First-principles data

Hf3GeN [Cmcm, no. 63] | r2SCAN meta-GGA | density of states within about 0.2 eV of the Fermi level: 0.378 states/eV per atom